Calculated properties

formula  symmetry  case  method  remark  result
Cd5AuBa2  #38  -  Meep, on r2SCAN  -  248 nm extinction ratio as a wire-grid polarizer 12.9 dB; transmittance of the wire-grid polariser at a wavelength of 248 nm 39 %
Ga8IrSc2  #123  -  Meep, on r2SCAN+rVV10  -  248 nm extinction ratio as a wire-grid polarizer 27.7 dB; transmittance of the wire-grid polariser at a wavelength of 248 nm 52 %
Fe2MoAl  Fm-3m  -  Meep, on r2SCAN  -  248 nm extinction ratio as a wire-grid polarizer 24.9 dB; transmittance of the wire-grid polariser at a wavelength of 248 nm 49 %
GeSiTe3  #2  -  Meep, on r2SCAN+rVV10 with the gap of HSE06  -  248 nm extinction ratio as a wire-grid polarizer 42.6 dB; transmittance of the wire-grid polariser at a wavelength of 248 nm 42 %
Sc7Cl12  #148  -  Meep, on r2SCAN with the gap of HSE06  -  248 nm extinction ratio as a wire-grid polarizer 3.8 dB; transmittance of the wire-grid polariser at a wavelength of 248 nm 75 %
Cr2CaO4  #62  -  Meep, on r2SCAN with the gap of HSE06  -  248 nm extinction ratio as a wire-grid polarizer 5.1 dB; transmittance of the wire-grid polariser at a wavelength of 248 nm 84 %
CoCu2SiO5  #12  -  Meep, on r2SCAN+U with the gap of HSE06  -  248 nm extinction ratio as a wire-grid polarizer 6.1 dB; transmittance of the wire-grid polariser at a wavelength of 248 nm 73 %
CaMn3Al9  C2/m  -  Meep, on r2SCAN  -  248 nm extinction ratio as a wire-grid polarizer 26.7 dB; transmittance of the wire-grid polariser at a wavelength of 248 nm 53 %
GaCo4Mn2Ge  #166  gap: HSE06, wavelength: 248, period: 100, width: 30, height: 150  an index that was given by hand  with an index that was given by hand  248 nm extinction ratio as a wire-grid polarizer 24.5 dB; transmittance of the wire-grid polariser at a wavelength of 248 nm 47 %; Re(ñ) of the film at 248 nm 1.61; thin-film extinction coefficient (k) at λ = 248 nm 2.37
Y4Si3  #220  -  Meep, on r2SCAN  -  248 nm extinction ratio as a wire-grid polarizer 27.0 dB; transmittance of the wire-grid polariser at a wavelength of 248 nm 45 %
Heusler Zn2AuAg  -  -  Meep, on r2SCAN  -  248 nm extinction ratio as a wire-grid polarizer 12.7 dB; transmittance of the wire-grid polariser at a wavelength of 248 nm 39 %
ZnLi3F6  #146  -  Meep, on r2SCAN  -  248 nm extinction ratio as a wire-grid polarizer 0.0 dB; transmittance of the wire-grid polariser at a wavelength of 248 nm 96 %
Bi4Te2Se  #166  -  Meep, on r2SCAN+D4  -  248 nm extinction ratio as a wire-grid polarizer 14.0 dB; transmittance of the wire-grid polariser at a wavelength of 248 nm 44 %
half-Heusler BiNiNd  -  -  Meep, on r2SCAN with the gap of HSE06  -  248 nm extinction ratio as a wire-grid polarizer 34.3 dB; transmittance of the wire-grid polariser at a wavelength of 248 nm 48 %
Co2FeAl  Fm-3m  -  Meep, on r2SCAN  -  248 nm extinction ratio as a wire-grid polarizer 21.1 dB; transmittance of the wire-grid polariser at a wavelength of 248 nm 43 %
BiYSe2  #166  -  Meep, on r2SCAN+rVV10  -  248 nm extinction ratio as a wire-grid polarizer 17.8 dB; transmittance of the wire-grid polariser at a wavelength of 248 nm 44 %